Computed values

* MgSr₂GeN (P4/mmm): r²SCAN intensity reflection coefficient at 450 nm 39 %, intensity reflection coefficient at 550 nm 32 %, intensity reflection coefficient at 633 nm 31 %, intensity reflection coefficient at 650 nm 33 %
* La₄AsPS₂ (P2/m): r2SCAN+rVV10 intensity reflection coefficient at 450 nm 28 %, intensity reflection coefficient at 550 nm 24 %, intensity reflection coefficient at 633 nm 15 %, intensity reflection coefficient at 650 nm 13 %
* Sc₈Si₃Te₄S (R3̄m): r²SCAN intensity reflection coefficient at 450 nm 38 %, intensity reflection coefficient at 550 nm 36 %, intensity reflection coefficient at 633 nm 43 %, intensity reflection coefficient at 650 nm 44 %
* Y₁₀Ge₃Si₃ (P6̄2m): r²SCAN intensity reflection coefficient at 450 nm 48 %, intensity reflection coefficient at 550 nm 44 %, intensity reflection coefficient at 633 nm 47 %, intensity reflection coefficient at 650 nm 47 %